Q: What does r2SCAN ΔSCF give for a vacancy of Zr in monoclinic ZrO2 in P21/c (charge -4, atom: Zr with 7 O at 1.95 to 2.41 Å, 3.2 Å from the defect) (remark: such values missed their lab check, which had only other elements)?
A: The core-level Zr 3d binding-energy shift (relative to the perfect crystal) is -1.02 eV, the initial-state part of the Zr 3d shift (relative to the perfect crystal) is -1.02 eV and the final-state (screening) part of the Zr 3d shift (relative to the perfect crystal) is 0.00 eV.

Task: estimate the HSE06-D3//r2SCAN+rVV10 result for SiMe2(NMe2)2 adsorbed on bare α-Al2O3(0001) (coverage 0.73 per nm², reacted: split into SiC4H12N (on Al and O) and C2H6N (on Al), 1 Si-N bond opened) (remark: not checked against measurements; other products may be lower).
Answer: reactive adsorption energy from the gas (negative if exothermic) -2.81 eV

Task: estimate the HSE result for a substitutional vanadium impurity at the Al site in Al7BN8 in Cm, no. 8 (an ordered alloy, on the 4b site with 4 N neighbours at a mean 1.90 Å).
Answer: distance from the V atom to its nearest neighbour, N (charge +2) 1.73 Å, displacement of the V atom from the lattice site (charge +2) 0.12 Å, distance from the V atom to its nearest neighbour, N (charge +1) 1.86 Å, displacement of the V atom from the lattice site (charge +1) 0.07 Å, distance from the V atom to its nearest neighbour, N (charge 0) 1.91 Å and displacement of the V atom from the lattice site (charge 0) 0.08 Å

Task: estimate the ωB97M-V//ωB97X-D3(BJ) result for the CF3⁻ + WCl5 fragmentation channel of gas-phase W(CF3)Cl5⁻ (remark: not checked against measurements; far from the other functionals).
Answer: dissociation energy at 0 K 3.45 eV